First-principles data

With r2SCAN meta-GGA, we obtain for Mo-for-Ru substitution at the Σ5 (310)[001] symmetric tilt grain boundary in RuAl of CsCl type (substitutional at a Ru site 2.5 Å from the GB plane, one solute per 0.84 nm²) (remark: not checked against measurements) a segregation energy from a substitutional site in bulk RuAl (negative if bound) of 0.48 eV.